| Crystal | Symmetry | Case | Theory | Remark | Result |
|---|---|---|---|---|---|
| IrNi3Si4 | Pm | - | DFT-LDA | - | density of states within about 0.2 eV of the Fermi level 0.276 states/eV per atom |
| NaSbTe2 | P4/mmm | - | DFT (PBE) | doubtful | density of states within about 0.2 eV of the Fermi level 0.293 states/eV per atom |
| CuRhAl | Pmmm | - | WC | - | density of states within about 0.2 eV of the Fermi level 0.382 states/eV per atom; mean Fermi velocity 7.095 10⁵ m/s |
| V4Zn5 | I4/mmm | ε_biax = -1.6% in the (001) plane | DFT (PBEsol) | - | density of states within about 0.2 eV of the Fermi level 0.715 states/eV per atom; energy relative to the unstrained cell 2.958 meV/atom; mean in-plane stress, positive in tension -1.911 GPa |
| ReMoS4 | - | two-dimensional structure, +1.6% in-plane uniaxial strain perpendicular to the shortest lattice vector | DFT (PBE) | - | density of states within about 0.2 eV of the Fermi level 0.486 states/eV per atom |
| Ti2Pd3 | Cmcm | - | r2SCAN meta-GGA | - | density of states within about 0.2 eV of the Fermi level 0.679 states/eV per atom |
| Co3NiHf4 | Im-3m | - | DFT (PBE) | - | density of states within about 0.2 eV of the Fermi level 0.850 states/eV per atom; spin polarisation near the Fermi level 1.25 %; largest spin moment on one atom 0.945 μB |
| TaNbCr2Al2C2 | P3m1 | - | AM05 | - | density of states within about 0.2 eV of the Fermi level 0.514 states/eV per atom |